Calculations on ZrNi$_{4}$Ag (F$\bar{4}$3m, no. 216) (+2.4% biaxial (001) strain at constant perpendicular cell length) with PBEsol yield a phonon contribution to the basal-plane electrical resistivity at 300 K of 15.41 μΩ cm, a ρ$_{ph}$(300 K) along c of 14.77 μΩ cm, an electron-phonon coupling parameter of 0.146 and an electronic mean free path at T = 300 K of 8.712 nm.